{"compound": "gaseous MoCl3(NEtMe)", "system": "name: trichloro(ethylmethylamido)molybdenum", "method": "ωB97X-D3(BJ)", "largest Cl-Mo-N angle [degrees]": 114}